Calculated properties

r2SCAN meta-GGA gives YNi₂Cu₃ (P6/mmm) a TCR at 300 K of 0.36 % per K, a 77 K resistivity of 1.5 μΩ·cm, a resistivity of a 8 nm nanowire along the most favorable of the three axes at 300 K of 24 μΩ·cm, a current-weighted electron mean free path at 300 K of 19 nm, a Drude momentum relaxation time at 300 K of 30 fs and a Wiedemann–Franz estimate of κe at T = 300 K of 77 W m-1 K-1.

r2SCAN meta-GGA predicts that Mg₃Pd₄Zn (I4/mmm) has a TCR at 300 K of 0.36 % per K, a 77 K resistivity of 0.71 μΩ·cm, a resistivity of a 8 nm nanowire along the most favorable of the three axes at 300 K of 11 μΩ·cm, a current-weighted electron mean free path at 300 K of 34 nm, a Drude momentum relaxation time at 300 K of 27 fs and a Wiedemann–Franz estimate of κe at T = 300 K of 190 W m-1 K-1.

r2SCAN meta-GGA gives La2Au3GaAl4 (P-4m2) a TCR at 300 K of 0.36 % per K, a 77 K resistivity of 3.5 μΩ·cm, a resistivity of a 8 nm nanowire along the most favorable of the three axes at 300 K of 30 μΩ·cm, a current-weighted electron mean free path at 300 K of 8.4 nm, a Drude momentum relaxation time at 300 K of 11 fs and a Wiedemann–Franz estimate of κe at T = 300 K of 38 W m-1 K-1.

r2SCAN meta-GGA predicts that Y₅MgAg₄ (P4/mmm) has a TCR at 300 K of 0.35 % per K, a 77 K resistivity of 6.0 μΩ·cm, a resistivity of a 8 nm nanowire along the most favorable of the three axes at 300 K of 37 μΩ·cm, a current-weighted electron mean free path at 300 K of 5.2 nm, a Drude momentum relaxation time at 300 K of 9.6 fs and a Wiedemann–Franz estimate of κe at T = 300 K of 25 W m-1 K-1.

r2SCAN meta-GGA predicts that Ta₄Nb₄Ru (I4/mmm) has a TCR at 300 K of 0.36 % per K, a 77 K resistivity of 4.0 μΩ·cm, a resistivity of a 8 nm nanowire along the most favorable of the three axes at 300 K of 22 μΩ·cm, a current-weighted electron mean free path at 300 K of 3.9 nm, a Drude momentum relaxation time at 300 K of 6.1 fs and a Wiedemann–Franz estimate of κe at T = 300 K of 29 W m-1 K-1.

r2SCAN meta-GGA predicts that CaAg₄Zn₂ (I4/mmm) has a TCR at 300 K of 0.35 % per K, a 77 K resistivity of 2.4 μΩ·cm, a resistivity of a 8 nm nanowire along the most favorable of the three axes at 300 K of 26 μΩ·cm, a current-weighted electron mean free path at 300 K of 11 nm, a Drude momentum relaxation time at 300 K of 11 fs and a Wiedemann–Franz estimate of κe at T = 300 K of 61 W m-1 K-1.

PBEsol with spin–orbit coupling predicts that CaLaPtZn (Amm2) has a TCR at 300 K of 0.34 % per K, a 77 K resistivity of 10 μΩ·cm, a resistivity of a 8 nm nanowire along the most favorable of the three axes at 300 K of 71 μΩ·cm, a current-weighted electron mean free path at 300 K of 5.6 nm, a Drude momentum relaxation time at 300 K of 11 fs and a Wiedemann–Franz estimate of κe at T = 300 K of 15 W m-1 K-1.

r2SCAN meta-GGA predicts that MgNiGe (Pnma) has a TCR at 300 K of 0.36 % per K, a 77 K resistivity of 2.9 μΩ·cm, a resistivity of a 8 nm nanowire along the most favorable of the three axes at 300 K of 24 μΩ·cm, a current-weighted electron mean free path at 300 K of 9.4 nm, a Drude momentum relaxation time at 300 K of 13 fs and a Wiedemann–Franz estimate of κe at T = 300 K of 41 W m-1 K-1.

r2SCAN meta-GGA gives ZrAgSn₂ (P4/nmm) a TCR at 300 K of 0.35 % per K, a 77 K resistivity of 5.3 μΩ·cm, a resistivity of a 8 nm nanowire along the most favorable of the three axes at 300 K of 45 μΩ·cm, a current-weighted electron mean free path at 300 K of 6.3 nm, a Drude momentum relaxation time at 300 K of 9.7 fs and a Wiedemann–Franz estimate of κe at T = 300 K of 24 W m-1 K-1.

PBEsol with spin–orbit coupling gives Hf₂TiN (Immm) a TCR at 300 K of 0.39 % per K, a 77 K resistivity of 4.1 μΩ·cm, a resistivity of a 8 nm nanowire along the most favorable of the three axes at 300 K of 26 μΩ·cm, a current-weighted electron mean free path at 300 K of 5.8 nm, a Drude momentum relaxation time at 300 K of 13 fs and a Wiedemann–Franz estimate of κe at T = 300 K of 26 W m-1 K-1.

r2SCAN meta-GGA gives BaNi₂Si (Pmmn) a TCR at 300 K of 0.37 % per K, a 77 K resistivity of 2.9 μΩ·cm, a resistivity of a 8 nm nanowire along the most favorable of the three axes at 300 K of 18 μΩ·cm, a current-weighted electron mean free path at 300 K of 11 nm, a Drude momentum relaxation time at 300 K of 20 fs and a Wiedemann–Franz estimate of κe at T = 300 K of 40 W m-1 K-1.

r2SCAN meta-GGA gives Ti₂Ag (I4/mmm) a TCR at 300 K of 0.36 % per K, a 77 K resistivity of 3.6 μΩ·cm, a resistivity of a 8 nm nanowire along the most favorable of the three axes at 300 K of 29 μΩ·cm, a current-weighted electron mean free path at 300 K of 7.4 nm, a Drude momentum relaxation time at 300 K of 14 fs and a Wiedemann–Franz estimate of κe at T = 300 K of 33 W m-1 K-1.

r2SCAN meta-GGA gives Zr₅C₃N₂ (R3̄m) a TCR at 300 K of 0.48 % per K, a 77 K resistivity of 0.81 μΩ·cm, a resistivity of a 8 nm nanowire along the most favorable of the three axes at 300 K of 27 μΩ·cm, a current-weighted electron mean free path at 300 K of 11 nm, a Drude momentum relaxation time at 300 K of 12 fs and a Wiedemann–Franz estimate of κe at T = 300 K of 55 W m-1 K-1.

r2SCAN meta-GGA predicts that CaLaCuSi₃ (Fmmm) has a TCR at 300 K of 0.38 % per K, a 77 K resistivity of 6.1 μΩ·cm, a resistivity of a 8 nm nanowire along the most favorable of the three axes at 300 K of 45 μΩ·cm, a current-weighted electron mean free path at 300 K of 5.5 nm, a Drude momentum relaxation time at 300 K of 11 fs and a Wiedemann–Franz estimate of κe at T = 300 K of 16 W m-1 K-1.

r2SCAN meta-GGA gives ScRhGa₅ (P4/mmm) a TCR at 300 K of 0.36 % per K, a 77 K resistivity of 2.8 μΩ·cm, a resistivity of a 8 nm nanowire along the most favorable of the three axes at 300 K of 28 μΩ·cm, a current-weighted electron mean free path at 300 K of 9.4 nm, a Drude momentum relaxation time at 300 K of 11 fs and a Wiedemann–Franz estimate of κe at T = 300 K of 44 W m-1 K-1.

r2SCAN meta-GGA predicts that B2 rhodium aluminide has a TCR at 300 K of 0.39 % per K, a 77 K resistivity of 0.48 μΩ·cm, a resistivity of a 8 nm nanowire along the most favorable of the three axes at 300 K of 36 μΩ·cm, a current-weighted electron mean free path at 300 K of 59 nm, a Drude momentum relaxation time at 300 K of 47 fs and a Wiedemann–Franz estimate of κe at T = 300 K of 170 W m-1 K-1.

r2SCAN meta-GGA predicts that Tb₄CoCd (F4̄3m) has a TCR at 300 K of 0.34 % per K, a 77 K resistivity of 34 μΩ·cm, a resistivity of a 8 nm nanowire along the most favorable of the three axes at 300 K of 200 μΩ·cm, a current-weighted electron mean free path at 300 K of 2.2 nm, a Drude momentum relaxation time at 300 K of 8.6 fs and a Wiedemann–Franz estimate of κe at T = 300 K of 4.6 W m-1 K-1.

r2SCAN meta-GGA predicts that Y₂ScRuGa₃Ge₂ (Amm2) has a TCR at 300 K of 0.36 % per K, a 77 K resistivity of 10 μΩ·cm, a resistivity of a 8 nm nanowire along the most favorable of the three axes at 300 K of 78 μΩ·cm, a current-weighted electron mean free path at 300 K of 6.6 nm, a Drude momentum relaxation time at 300 K of 18 fs and a Wiedemann–Franz estimate of κe at T = 300 K of 10 W m-1 K-1.

r2SCAN meta-GGA gives MgPt₅As (P4/mmm) a TCR at 300 K of 0.35 % per K, a 77 K resistivity of 3.0 μΩ·cm, a resistivity of a 8 nm nanowire along the most favorable of the three axes at 300 K of 34 μΩ·cm, a current-weighted electron mean free path at 300 K of 14 nm, a Drude momentum relaxation time at 300 K of 17 fs and a Wiedemann–Franz estimate of κe at T = 300 K of 48 W m-1 K-1.

PBEsol with spin–orbit coupling predicts that L12 hafnium trialuminide (Pm3̄m) has a TCR at 300 K of 0.38 % per K, a 77 K resistivity of 1.0 μΩ·cm, a resistivity of a 8 nm nanowire along the most favorable of the three axes at 300 K of 19 μΩ·cm, a current-weighted electron mean free path at 300 K of 11 nm, a Drude momentum relaxation time at 300 K of 12 fs and a Wiedemann–Franz estimate of κe at T = 300 K of 89 W m-1 K-1.

r2SCAN meta-GGA gives ZrTiN2 (R-3m) a TCR at 300 K of 0.42 % per K, a 77 K resistivity of 1.8 μΩ·cm, a resistivity of a 8 nm nanowire along the most favorable of the three axes at 300 K of 28 μΩ·cm, a current-weighted electron mean free path at 300 K of 3.7 nm, a Drude momentum relaxation time at 300 K of 4.4 fs and a Wiedemann–Franz estimate of κe at T = 300 K of 37 W m-1 K-1.

r2SCAN meta-GGA predicts that moncheite (platinum ditelluride) has a TCR at 300 K of 0.35 % per K, a 77 K resistivity of 6.4 μΩ·cm, a resistivity of a 8 nm nanowire along the most favorable of the three axes at 300 K of 63 μΩ·cm, a current-weighted electron mean free path at 300 K of 8.4 nm, a Drude momentum relaxation time at 300 K of 12 fs and a Wiedemann–Franz estimate of κe at T = 300 K of 22 W m-1 K-1.

PBEsol with spin–orbit coupling predicts that Sc₂AsTe (R3̄m) has a TCR at 300 K of 0.37 % per K, a 77 K resistivity of 3.0 μΩ·cm, a resistivity of a 8 nm nanowire along the most favorable of the three axes at 300 K of 35 μΩ·cm, a current-weighted electron mean free path at 300 K of 8.1 nm, a Drude momentum relaxation time at 300 K of 15 fs and a Wiedemann–Franz estimate of κe at T = 300 K of 33 W m-1 K-1.

PBEsol with spin–orbit coupling predicts that SrPt3P (P4/nmm) has a TCR at 300 K of 0.34 % per K, a 77 K resistivity of 20 μΩ·cm, a resistivity of a 8 nm nanowire along the most favorable of the three axes at 300 K of 92 μΩ·cm, a current-weighted electron mean free path at 300 K of 3.1 nm, a Drude momentum relaxation time at 300 K of 4.5 fs and a Wiedemann–Franz estimate of κe at T = 300 K of 8.0 W m-1 K-1.